Calculated properties

We ran r²SCAN ΔSCF on r²SCAN+rVV10 geometries on a surface Hf atom (bonded to 6 O, and to O of the adsorbate; 1.5 Å below the adsorbate-free surface's top heavy atom) beside the adsorbed product of the step O-H* + O-MoO2Cl* → (O)2MoO2* + HCl (earlier: MoO2Cl2 binds at O-H and loses Cl as HCl) on hydroxyl-covered monoclinic HfO2(-111) with OH densities of 2.3 nm⁻² (terminal) and 2.3 nm⁻² (bridging) (surface coverage 0.76 nm⁻²) (remark: its lab check passed, but had no case like this; the product may have lower forms; less sure for a transition metal in a compound) and found that its EB(Hf 4f7/2) − EB(substrate Hf 4f7/2) is 0.07 eV, its Hf 4f7/2 BE shift from the substrate line (initial-state part only) is -0.04 eV and its final-state contribution to the Hf 4f7/2 core-level shift relative to the substrate peak is 0.11 eV.